Formula & Space group & Case & Functional & Remark & 50% accumulation frequency of the lattice thermal conductivity [THz] & Phonon MFP at 50% thermal conductivity accumulation [nm] \\
\hline
zinc-blende BP & F-43m, No. 216 & tantalum replacing boron (Ta_B), charge q = 0, 2S = 2, n_def = 1×10²⁰ cm⁻³, T = 300 K, BTE-RTA & r²SCAN + T-matrix and Boltzmann transport & this method missed its lab check; leaves out scattering by the defect's spin or reorientation & 6.0 & 73 \\
wurtzite AlN & P6_3mc, No. 186 & molybdenum replacing aluminum (Mo_Al), BTE-RTA, T = 300 K, q = +3, n_def = 1e20 cm⁻³, carrier-phonon scattering not included & PBEsol (partly with r²SCAN force constants) + T-matrix and Boltzmann transport & the same calculation in r2SCAN missed its lab check on dopants that give free carriers; the defect's scattering is probably a little low; from a small supercell, whose images affect the defect strongly & 2.8 & 500 \\
monoclinic Ga2O3 & - & erbium replacing gallium (Er_Ga), 1×10²⁰ cm⁻³ neutral defects on octahedrally coordinated Ga sites, at 300 K within the relaxation time approximation & HSE06 (partly with r²SCAN force constants) + T-matrix and Boltzmann transport & the same calculation in r2SCAN missed its lab check & 2.1 & 47 \\
α-BeO & - & arsenic replacing oxygen (As_O), BTE-RTA, T = 300 K, q = -1, n_def = 1e20 cm⁻³, carrier-phonon scattering not included & r²SCAN + T-matrix and Boltzmann transport & this method missed its lab check on dopants that give free carriers; the defect's scattering is probably a little low; the change in the bonds probably reaches beyond the atoms calculated & 9.5 & 33 \\
baddeleyite (ZrO2) & - & hydrogen replacing oxygen (H_O), O site with CN = 3, q = +1, defect conc. 1E20/cm3, T = 300 K, relaxation-time approx., excl. free-carrier scattering & PBEsol (partly with r²SCAN force constants) + T-matrix and Boltzmann transport & the same calculation in r2SCAN missed its lab check on dopants that give free carriers; the defect's scattering is probably a little low; the host's anharmonic force constants fit less well than usual & 2.8 & 27 \\
hexagonal GaN & - & silver replacing gallium (Ag_Ga), BTE-RTA, T = 300 K, q = -2, n_def = 1e20 cm⁻³, carrier-phonon scattering not included & PBEsol (partly with r²SCAN force constants) + T-matrix and Boltzmann transport & the same calculation in r2SCAN missed its lab check on dopants that give free carriers; the defect's scattering is probably a little low & 2.2 & 250 \\
periclase (MgO) & - & iron replacing magnesium (Fe_Mg), defect density 1e20 cm-3, +1 charge state, 5 unpaired spins, 300 K, BTE-RTA, electron-phonon scattering not included & HSE06 (partly with r²SCAN force constants) + T-matrix and Boltzmann transport & the same calculation in r2SCAN missed its lab check on dopants that give free carriers; the defect's scattering is probably a little low; leaves out scattering by the defect's spin or reorientation & 6.0 & 33 \\
α-Al2O3 & - & phosphorus replacing oxygen (P_O), neutral charge state, 1 unpaired electron, defect concentration 1 × 10²⁰ cm⁻³, T = 300 K, RTA & r²SCAN + T-matrix and Boltzmann transport & this method missed its lab check; leaves out scattering by the defect's spin or reorientation & 3.9 & 53 \\
zinc-blende AlP & - & oxygen replacing phosphorus (O_P), RTA at 300 K, 1×10²⁰ cm⁻³ defects in the +1 charge state, O displaced from the lattice site on relaxation, without phonon–carrier scattering & r²SCAN + T-matrix and Boltzmann transport & this method missed its lab check on dopants that give free carriers; the defect's scattering is probably a little low & 2.2 & 280 \\
4H-SiC & - & fluorine replacing carbon (F_C), 4H polytype, hexagonal C site, charge state -1, F relaxed off-center, free-carrier scattering neglected, defect concentration 1×10²⁰ cm⁻³, RTA at 300 K & HSE06 (partly with r²SCAN force constants) + T-matrix and Boltzmann transport & the same calculation in r2SCAN missed its lab check on dopants that give free carriers; the defect's scattering is probably a little low; from a small supercell, whose images affect the defect strongly & 2.4 & 2900 \\
cubic In2O3 & - & magnesium in an interstitial position (Mg_i), BTE-RTA, T = 300 K, q = +2, n_def = 1e20 cm⁻³, carrier-phonon scattering not included & HSE06 (partly with r²SCAN force constants) + T-matrix and Boltzmann transport & the same calculation in r2SCAN missed its lab check on dopants that give free carriers; the defect's scattering is probably a little low & 1.3 & 140 \\
diamond-cubic Ge & Fd-3m & Li on Ge's site, charge -1, 2 unpaired electrons, no free-carrier scattering, 1e20 defects/cm³, 300 K, relaxation-time approximation & HSE06 (partly with r²SCAN force constants) + T-matrix and Boltzmann transport & the same calculation in r2SCAN missed its lab check on dopants that give free carriers; leaves out scattering by the defect's spin or reorientation; rough, as its electronic state depends on the k-points; rough, as an atom is too loosely held to be harmonic & 0.85 & 530 \\